We ran r2SCAN-D4/SMD//B3LYP-D4 on the aqueous cleavage of the Ge-O bond of Ge(OH)3-OH by HF with H3O⁺ (3 further explicit waters, etchant at 1 mol/L, its parts already together, associative path) (remark: this method missed its lab check) and found that its reactant-complex free energy at 25 °C, referenced to the free reactants is 19.9 kJ/mol, its ΔG at 25 °C from the separated reactants to the first transition state (Ge–F bond formation with hydrogen transfer) is 29.4 kJ/mol, its Gibbs free energy of the first intermediate (adduct) relative to the separated reactants at 25 °C is 20.4 kJ/mol, its ΔG of the second intermediate vs. separated reactants (adduct, 25 °C) is 4.8 kJ/mol, its free energy of adduct intermediate IM3 with respect to the isolated reactants at 25 °C is -2.1 kJ/mol and its relative Gibbs energy of TS3 (Ge-O scission, 25 °C, separated reactants = 0) is 16.2 kJ/mol.

We ran r2SCAN+rVV10 on a vacuum-separated HfO2 (111) slab containing 10 cation layers and constructed from the monoclinic structure (space group P21/c) (no adsorbates) (remark: not checked against measurements) and found that its surface energy γ (mean of both faces) is 1.73 J/m2, its E − E(bulk monoclinic P21/c) is 262.3 meV per cation and its magnitude of the vacuum-level offset between the two faces is 0.00 eV.